DFT results

Nb3Mo2Pd (P4/mmm, #123)
functional: revTPSS
remark: doubtful: it includes the strain energy of another functional's geometry
formation energy: -0.1 eV/atom

Ba2AgCuS4 (C2/m, #12), lattice parameters set to Sr2AgCuS4 values
functional: DFT (PBEsol)
lowest optical phonon at the zone centre (negative if imaginary): -63.73 cm⁻¹

ordered Cd0.5Hg0.5Se0.5Te0.5 (Pm, #6), -1.6% axial strain in the [001] direction
functional: DFT (PBEsol)
lowest optical phonon at the zone centre (negative if imaginary): 19.54 cm⁻¹

Mn6N (P-31m, #162), ε_biax = +1.6% in the (0001) plane
functional: SevenNet-l3i5 (machine-learned potential)
remark: without LO-TO splitting
highest zone-center phonon: 727 cm-1

BeAg2SiTe4 (I-42m, #121)
functional: hybrid DFT (HSE06)
formation energy: -0.2 eV/atom

CuAg2C3N3S3 (Cm, #8), ε_biax = +2.4% in the (001) plane
functional: HSE12s
volume: 23 Å³/atom

Fe4Ga3 (I4/mmm, #139), lattice parameters set to Fe4Al3 values
functional: DFT (PBEsol)
density of states within about 0.2 eV of the Fermi level: 0.616 states/eV per atom
spin polarisation near the Fermi level: -15.56 %
largest spin moment on one atom: 2.166 μB

WNb2VC4 (Pmm2)
functional: hybrid DFT (HSE06)
calculated band gap: 0.0 eV

Cu3SbS2Te2 (Cmm2, #35), lattice parameters set to Cu3VS2Te2 values
functional: MS-PBEl
density of states within about 0.2 eV of the Fermi level: 0.195 states/eV per atom

Sr2ThS4 (Cmmm, #65)
functional: DFT (r2SCAN)
static dielectric constant: 10

Ni3InSn2 (P6/mmm, #191), ε_biax = +1.5% in the (0001) plane
functional: WC
density of states within about 0.2 eV of the Fermi level: 0.375 states/eV per atom

Nb4CN3 (Pm)
functional: DFT (PBEsol)
lowest optical phonon at the zone centre (negative if imaginary): 129.2 cm⁻¹
electron-phonon coupling constant λ: 0.820
electrons' mean free path at 300 K: 2.643 nm